- tetragonal AlGa3La2Pt4 (space group P-4m2, #115), Ca incorporated on the La sublattice, 1 in 8: DFT (r2SCAN) density of states within about 0.4 eV of the Fermi energy 0.606 states/eV per atom
- orthorhombic Al4Co2PtRu (space group Cmmm, #65), neutral Al-on-Ru antisite defect, 32-atom cell: DFT-PBEsol density of states within about 0.4 eV of the Fermi energy 0.395 states/eV per atom, spin polarisation near the Fermi level 4.53 %, total magnetic moment per cell 2.683 μ_B, highest spin magnetic moment among all atomic sites 0.403 μ_B
- orthorhombic IrSiTa (space group Pnma, #62), Nb incorporated on the Ta sublattice, 1 in 8: r2SCAN+SOC density of states within about 0.4 eV of the Fermi energy 0.283 states/eV per atom
- trigonal C2P2TiV3 (space group P3m1, #156), neutral vanadium-site vacancy (site 2 of 3), 32-atom cell: DFT-PBEsol density of states within about 0.4 eV of the Fermi energy 0.415 states/eV per atom
- monoclinic GaPtRh6 (space group C2/m, #12): HISS density of states within about 0.4 eV of the Fermi energy 0.689 states/eV per atom
- Al3N2As (space group I-4m2), Se substituting for As, under -0.75% of biaxial strain in the (001) plane (on the ordered crystal's own axes), 20% Se: vdW-DF-cx density of states within about 0.4 eV of the Fermi energy 0.111 states/eV per atom
- Pd2Bi (space group Cmc21): DFT-PBEsol density of states within about 0.4 eV of the Fermi energy 0.358 states/eV per atom, GH 30.55 GPa, isotropic Young's modulus in the Voigt–Reuss–Hill (VRH) scheme 84.89 GPa, Poisson's ratio (Voigt–Reuss–Hill average) 0.389, polycrystalline longitudinal sound velocity 3.652 km s⁻¹, S-wave velocity of the polycrystalline material 1.555 km s⁻¹
- tetragonal CuFePdPt (space group I-4m2, #119), neutral Pd-site vacancy, 32-atom cell: r2SCAN+rVV10 density of states within about 0.4 eV of the Fermi energy 0.436 states/eV per atom, spin polarisation near the Fermi level -42.99 %, total magnetic moment per cell 31.93 μ_B, highest spin magnetic moment among all atomic sites 3.495 μ_B
- tetragonal Ba2O6RuTi (space group I4/mmm, #139), Sr incorporated on the Ba sublattice, 1 in 6: hybrid DFT (HSE06) density of states within about 0.4 eV of the Fermi energy 0.034 states/eV per atom, spin polarisation near the Fermi level -96.79 %, total magnetic moment per cell 6 μ_B, highest spin magnetic moment among all atomic sites 1.306 μ_B
- SrMgAgAl2 (space group Imm2), neutral Mg-on-Sr antisite, 25-atom cell: mBEEF density of states within about 0.4 eV of the Fermi energy 0.433 states/eV per atom
- orthorhombic MoSe8TiW2 (space group Pmm2, #25), Te incorporated on the Se sublattice (next to 1 Ti and 2 W), 1 in 16: rVV10 (remark: doubtful: the average over energy may be far from the value at the Fermi level itself, and can even change the other way) density of states within about 0.4 eV of the Fermi energy 0.366 states/eV per atom
- trigonal FeSb2Zr6 (space group P31m, #157), Sc incorporated on the Zr sublattice (14-fold site), 1 in 18: DFT-PBEsol density of states within about 0.4 eV of the Fermi energy 0.953 states/eV per atom
- tetragonal AgCa4Mg (space group P4/mmm, #123), Au incorporated on the Ag sublattice, 1 in 4: DFT (LDA) density of states within about 0.4 eV of the Fermi energy 0.919 states/eV per atom
- tetragonal Ni3PtSi4Y2 (space group P-4m2, #115), Bi incorporated on the Si sublattice (site 1 of 3), 1 in 16: hybrid DFT (HSE06) density of states within about 0.4 eV of the Fermi energy 0.352 states/eV per atom
- trigonal Cl6CsTaTl (space group P3m1, #156): MS1 density of states within about 0.4 eV of the Fermi energy 0.817 states/eV per atom
- RuNi2Pt3 (space group Amm2): DFT-PBEsol density of states within about 0.4 eV of the Fermi energy 1.678 states/eV per atom, spin polarisation near the Fermi level -11.90 %, highest spin magnetic moment among all atomic sites 0.557 μ_B, mixing enthalpy with respect to Amm2 RuNi5 and Amm2 RuPt5 -61.35 meV atom⁻¹